DFT results

We ran hybrid DFT (HSE06) on a substitutional In impurity at the Sn site in cassiterite (tin dioxide) (charge 0, spin 1/2, about Cs symmetry, nucleus: Sn with 6 O at 2.01 to 2.17 Å, 2.17 Å from the atom with the most spin) (remark: the isotropic part lacks core polarization) and found that its ¹¹⁹Sn isotropic hyperfine parameter is 102 MHz and its axial component b of the tin-119 hyperfine tensor (A∥ = A_iso + 2b) is 5.48 MHz.